Computed values

| Compound | Symmetry | Case | Functional | Result |
|---|---|---|---|---|
| ordered Ba$_{0.5}$Ca$_{0.5}$O | Pnma, #62 | - | r2SCAN | net spin moment 0.00 μB/atom |
| Sc$_{4}$GeTe$_{3}$ | C2/m, #12 | (31$\bar{1}$) slab | r2SCAN | specific surface energy 0.51 J m⁻² |
| TiMo$_{4}$ | R$\bar{3}$m, #166 | - | r2SCAN | E$_{form}$ -0.14 eV atom⁻¹ |
| Pt$_{5}$B$_{2}$ | C2/m, #12 | - | r2SCAN | E$_{form}$ -0.11 eV atom⁻¹ |
| K2PbIn2O6 | C2/m | - | r2SCAN | net spin moment 0.00 μB/atom |
| HfTi$_{2}$Ge | Cmcm, #63 | - | isotropic Eliashberg theory in r2SCAN | T$_{c}$ (isotropic Migdal–Eliashberg) 0.2 K |
| Hf(SO$_{4}$)$_{2}$ | Pnma, #62 | - | r2SCAN | volume per atom 11.6 A^3/atom |
| Ra$_{3}$Lu$_{4}$O$_{9}$ | R$\bar{3}$, #148 | - | HSE06 | calculated bandgap 4.58 eV |
| SnGeSi2 | I-42d | - | HSE06 | calculated smallest direct gap 1.21 eV |
| Mg2ZnSe2S | Cmc21 | - | evGW0 | calculated bandgap 4.46 eV |
| SrWN3 | C2/m | - | r2SCAN | G 51 GPa; Young's modulus (Y) 131 GPa |
| Hg$_{2}$SiO$_{4}$ | Pnma, #62 | gap: HSE06, wavelength: 589, thickness: 500 | r2SCAN with independent particles and HSE06's gap | spread in the absorption edge across light polarizations 0.19 eV; absorption coefficient at 589 nm 0.00 per μm; maximum theoretical power conversion efficiency (PCE) of a solar absorber layer 500 nm thick 8.2 %; independent-particle electronic dielectric constant 3.72 |
| MgNiSi2 | P21/m | - | r2SCAN | minimum over directions of the phonon-limited resistivity ρ at 300 K (r2SCAN, with SOC correction if any) 8.89 μΩ cm |
| BeAl2SiN4 | Pmn21 | (210) surface | r2SCAN | specific surface energy 2.33 J m⁻² |
| LiMn$_{3}$O$_{6}$ | Cm, #8 | (010) slab | r2SCAN | specific surface energy 1.82 J m⁻² |
| CuAl$_{5}$Te$_{8}$ | P$\bar{4}$2m, #111 | - | HSE06 | calculated smallest direct gap 1.75 eV |